Simulation summary

monoclinic Cs$_{2}$UW$_{3}$O$_{12}$ in P2/m / HSE06 / size of the largest magnetic moment inside any uranium atomic sphere 1.11 Bohr magnetons / size of the largest magnetic moment inside any tungsten atomic sphere 0.43 Bohr magnetons